Calculated properties

With r2SCAN+rVV10, we obtain for rhombohedral ZrCo₅Al₂ [R-3m] (remark: doubtful: the run may have ended in a false, metastable or unconverged electronic or spin state) a magnetic moment of 0.24 Bohr magnetons per atom.
With TM, we obtain for tetragonal Co₃Pd₅ [P4/mmm] (+1.5% biaxial strain in the (001) plane) a magnetic moment of 0.94 Bohr magnetons per atom.